First-principles data

HSE predicts that the Oᵢ-F_C complex in 4H-SiC [P6₃mc, #186] (4H polytype, charge 0, spin 1/2, on the quasi-cubic site of C, about Cs symmetry, nucleus: Si with 4 C at 1.88 to 1.89 Å, 2.91 Å from the atom with the most spin, mean of 2 alike) (remark: probably depends on the cell's size) has a net unpaired spin inside the atomic Voronoi polyhedron of 0.003 electrons and a s-orbital spin population in the atom's PAW sphere of 0.002 electrons.

PBEsol on HSE06 geometries gives Mn_Si in Si (charge -1, spin 2, about Cs symmetry, nucleus: Si with 3 Si at 2.33 to 2.36 Å and 1 Mn at 2.47 Å, 2.47 Å from the atom with the most spin) (remark: may be spin-contaminated) a net unpaired spin inside the atomic Voronoi polyhedron of -0.064 electrons.

r²SCAN on HSE06 geometries gives Mn_Si in β-Si₃N₄ (charge +1, spin 1, about Cs symmetry, nucleus: Si with 4 N at 1.72 to 1.78 Å, 3.02 Å from the atom with the most spin) a net unpaired spin inside the atomic Voronoi polyhedron of 0.007 electrons.

PBEsol on HSE06 geometries gives Mn_Hf in m-HfO₂ (charge +1, spin 2, about C1 symmetry, nucleus: Mn with 6 O at 1.84 to 2.07 Å, part of the defect and with the most spin) (remark: the ground state is unsure) a net unpaired spin inside the atomic Voronoi polyhedron of 2.765 electrons.

PBEsol on HSE06 geometries gives the Hᵢ-Ga_Si complex in alpha-quartz SiO₂ [P3₂21, #154] (charge -1, spin 1/2, about C1 symmetry, nucleus: Si with 4 O at 1.57 to 1.63 Å, 3.23 Å from the atom with the most spin) (remark: this charge is never the stable one) a net unpaired spin inside the atomic Voronoi polyhedron of 0.008 electrons.

HSE predicts that S_O in monoclinic InGaZnO₄ [P2/m, #10] (Ga and Zn ordered in rows, charge +1, spin 1/2, on the O site with 2 Ga and 2 Zn at a mean 2.03 Å, about Cs symmetry, nucleus: Ga with 3 O at 1.82 to 1.89 Å and 1 S at 2.25 Å, 2.25 Å from the atom with the most spin, mean of 2 alike) (remark: this charge is never the stable one) has a net unpaired spin inside the atomic Voronoi polyhedron of -0.006 electrons, a s-orbital spin population in the atom's PAW sphere of -0.002 electrons and a site-projected net spin of p character (PAW sphere) of -0.005 electrons.